According to DFT (r2SCAN), tantalum phosphide (TaP) (P-62m, #189) has a volumetric mass density of 9.853 g/cm³, a mean nearest-neighbour distance of 2.429 Å, a lattice parameter a of 6.191 Å, a lattice parameter c of 3.228 Å and a mean bond length between the P site and its 5 nearest neighbours of 2.486 Å. Experimentally, TaP (I41md) has a density of 11.1 g/cm³.

According to hybrid DFT (HSE06), SnGe4Pb7 (P3m1, #156) has a density of states N(E) averaged over approximately EF ± 0.4 eV of 0.472 states/eV per atom.

According to DFT (r2SCAN), In2Ni3Te2 (R-3m, #166) has a density of states N(E) averaged over approximately EF ± 0.2 eV of 0.510 states/eV per atom.

According to DFT (PBEsol), BaMgB2O5 (C2) has an average volume per atom of 12.9 Å3/atom.

According to DFT (r2SCAN), RbAg2CuS2 (I4/mmm) has an average volume per atom of 24.2 Å3/atom.

According to PET-OMAD-S (machine-learned potential), Sc2O2S (P-3m1) has a G_Hill of 75.28 GPa, a Young's modulus E in the Hill approximation of 192.2 GPa, a c11 of 237.0 GPa, a c12 of 105.2 GPa, a c13 of 93.65 GPa and a c33 of 231.3 GPa.

At the DFT-LDA level, ZnK2SiTe4 (I-42m, #121) shows a ΔHf of -0.62 eV atom⁻¹.

At the DD-RSH-CAM level, CdBa2F6 (P-3m1, #164) shows a theoretical band gap of 10.69 eV.